DFT results

When HCOOH* → CHOH* + O* on acac-precovered Rh(111) (1.3 acac/nm²) (1.57 nm² cell, acac: acetylacetonate) is calculated with optB88-vdW//rev-vdW-DF2 (remark: not checked against measurements), the reaction energy (each species adsorbed separately) is 0.09 eV.